Simulation summary

trigonal ZrB2 [#164], substitutional scandium impurity at the zirconium site, 1 out of 18
functional: DFT (r2SCAN)
mean density of states in a window of roughly ±0.4 eV centred on E_F: 0.075 states/eV per atom